Task: estimate the r2SCAN meta-GGA result for CaGa2P2 (No. 194).
Answer: theoretical density 3.83 g/cm^3, energy above the convex hull of competing phases -34 meV atom⁻¹ and cohesive energy Ec 3.72 eV per atom
When CaGa2P2 (P63/mmc) is measured, the density is 3.853 g/cm³ (hexagonal, single crystal, 200 K, X-ray density).

Task: estimate the r2SCAN meta-GGA result for In5Mg7 (No. 65).
Answer: theoretical density 4.59 g/cm^3, energy above the convex hull of competing phases 5 meV atom⁻¹, cohesive energy Ec 2.13 eV per atom and total DOS at the Fermi energy 0.37 per eV per atom

Task: estimate the r²SCAN+rVV10 result for CsO3V (No. 57).
Answer: theoretical density 4.13 g/cm^3, energy above the convex hull of competing phases -22 meV atom⁻¹ and cohesive energy Ec 5.44 eV per atom

Q: What does r2SCAN meta-GGA give for MgZr6Sn (P-6m2)?
A: The theoretical density is 6.39 g/cm^3, the energy above the convex hull of competing phases is 23 meV atom⁻¹, the cohesive energy Ec is 5.08 eV per atom and the total DOS at the Fermi energy is 0.44 per eV per atom.